DFT results

Q: What does GGA-PBEsol give for Ar at the (10-11)[1-210] symmetric tilt grain boundary in hcp Ru (one solute atom per 0.66 nm²) (remark: the same calculation in r2SCAN missed its lab check)?
A: The ΔE_seg for the most stable segregation site, bulk Ru substitutional reference (negative = attractive) is -0.90 eV.